Simulation summary

K3O4F [I4/mmm] by SevenNet-l3i5 (machine-learned potential) -> energy of formation -1.34 eV per atom